Simulation summary

Pd4Ag4Au5 intermetallic (#87) was studied in r²SCAN, where its Pd 4d contribution to N(E_F) in states per eV per Pd atom equals 0.38, its Ag 4d contribution to N(E_F) in states per eV per Ag atom equals 0.054 and its Au 5d contribution to N(E_F) in states per eV per Au atom equals 0.065.

Within r²SCAN, Zr4ZnGa3 intermetallic (#25) is found to have a Zr 4d contribution to N(E_F) in states per eV per Zr atom of 1.07, a Zn 3d contribution to N(E_F) in states per eV per Zn atom of 0.031, a Ga 4s contribution to N(E_F) in states per eV per Ga atom of 0.006 and a Ga 4p contribution to N(E_F) in states per eV per Ga atom of 0.18.

the yttrium iron palladium germanide YFePdGe2 (#119) was studied in r²SCAN, where its Y 4d contribution to N(E_F) in states per eV per Y atom equals 0.53, its Fe 3d contribution to N(E_F) in states per eV per Fe atom equals 0.89, its Pd 4d contribution to N(E_F) in states per eV per Pd atom equals 0.13, its Ge 4s contribution to N(E_F) in states per eV per Ge atom equals 0.008 and its Ge 4p contribution to N(E_F) in states per eV per Ge atom equals 0.13.

Pt9ZnSn2 (P4/mmm) was studied in r²SCAN, where its Pt 5d contribution to N(E_F) in states per eV per Pt atom equals 0.69, its Zn 3d contribution to N(E_F) in states per eV per Zn atom equals 0.007, its Sn 5s contribution to N(E_F) in states per eV per Sn atom equals 0.048 and its Sn 5p contribution to N(E_F) in states per eV per Sn atom equals 0.061.

Sr2Sn2As2P (#12) was studied in r²SCAN+rVV10, where its Sr 4d contribution to N(E_F) in states per eV per Sr atom equals 0.088, its Sn 5s contribution to N(E_F) in states per eV per Sn atom equals 0.12, its Sn 5p contribution to N(E_F) in states per eV per Sn atom equals 0.18, its As 4s contribution to N(E_F) in states per eV per As atom equals 0.012, its As 4p contribution to N(E_F) in states per eV per As atom equals 0.19 and its P 3p contribution to N(E_F) in states per eV per P atom equals 0.077.

Within r²SCAN, the lanthanum cobalt silicide LaCoSi2 (#166) is found to have a La 5d contribution to N(E_F) in states per eV per La atom of 0.42, a La 4f contribution to N(E_F) in states per eV per La atom of 0.073, a Co 3d contribution to N(E_F) in states per eV per Co atom of 0.63 and a Si 3p contribution to N(E_F) in states per eV per Si atom of 0.23.

Within r²SCAN, BaCa2Ga4 intermetallic (#71) is found to have a Ba 5d contribution to N(E_F) in states per eV per Ba atom of 0.56, a Ca 3d contribution to N(E_F) in states per eV per Ca atom of 0.43, a Ga 4s contribution to N(E_F) in states per eV per Ga atom of 0.010 and a Ga 4p contribution to N(E_F) in states per eV per Ga atom of 0.65.

Ag2ZnGa3 intermetallic (#12) was studied in r²SCAN, where its Ag 4d contribution to N(E_F) in states per eV per Ag atom equals 0.057, its Zn 3d contribution to N(E_F) in states per eV per Zn atom equals 0.010, its Ga 4s contribution to N(E_F) in states per eV per Ga atom equals 0.098 and its Ga 4p contribution to N(E_F) in states per eV per Ga atom equals 0.34.

V6W5Al (Immm) was studied in r²SCAN, where its V 3d contribution to N(E_F) in states per eV per V atom equals 0.78, its W 5d contribution to N(E_F) in states per eV per W atom equals 0.41 and its Al 3p contribution to N(E_F) in states per eV per Al atom equals 0.26.

Within r²SCAN, NbWFe4 intermetallic (#216) is found to have a Nb 4d contribution to N(E_F) in states per eV per Nb atom of 0.68, a W 5d contribution to N(E_F) in states per eV per W atom of 0.61 and a Fe 3d contribution to N(E_F) in states per eV per Fe atom of 0.49.

the lithium scandium tin germanide Li3Sc3SnGe2 (#189) was studied in r²SCAN, where its Sc 3d contribution to N(E_F) in states per eV per Sc atom equals 0.26, its Sn 5s contribution to N(E_F) in states per eV per Sn atom equals 0.001, its Sn 5p contribution to N(E_F) in states per eV per Sn atom equals 0.094, its Ge 4s contribution to N(E_F) in states per eV per Ge atom equals 0.002 and its Ge 4p contribution to N(E_F) in states per eV per Ge atom equals 0.053.

Within r²SCAN, Mn2CoAl intermetallic (#216) is found to have a Mn 3d contribution to N(E_F) in states per eV per Mn atom of 0.29, a Co 3d contribution to N(E_F) in states per eV per Co atom of 0.18 and an Al 3p contribution to N(E_F) in states per eV per Al atom of 0.052.